Calculated properties

[r2SCAN] TiNbGe2 (Cmmm), at 2.5 GPa: cell volume per atom = 16.1 Å³/atom